| Compound | Space group | System | Theory | Mean atomic volume [Å³ per atom] |
|---|---|---|---|---|
| Al4P3As | Amm2 | -1.2% biaxial strain in the (001) plane | PET-OMat-S (machine-learned potential) | 21.2 |
| Mg₂CdZn₃Te₆ | P3m1 | - | MACE-MPA-0 (machine-learned potential) | 32.6 |
| VNb₂N₃ | P6̄2m | - | PET-OMAD-S (machine-learned potential) | 9.8 |
| chalcopyrite MgSiN₂ | - | -1% [001] uniaxial strain | MACE-MPA-0+D3(BJ) (machine-learned potential) | 10.5 |